First-principles data

Q: What does r²SCAN+rVV10 give for the reaction RuCpEt(CO)2 → Ru(C5H5)Et(CO)* + CO* (RuCpEt(CO)2 = dicarbonyl(cyclopentadienyl)(ethyl)ruthenium) at a full inhibitor layer of (dimethylamino)trimethylsilane (bound by SiMe3(NMe2) → SiC5H14N* + ½ H2; 1.9 per nm²) on bare ruthenium(0001) (1.57 nm² cell) (remark: not checked against measurements; the inhibitors move aside, over an unknown barrier)?
A: The ΔE_rxn (separated reactants → adsorbed products) is -2.36 eV.

Task: estimate the r²SCAN+rVV10//rev-vdW-DF2 result for the reaction MoHCp(CO)3* → MoHCp(CO)2* + CO* on Mo(110) (remark: this method puts whole depositions too far uphill).
Answer: surface reaction energy ΔE, each adsorbate in its own cell -0.73 eV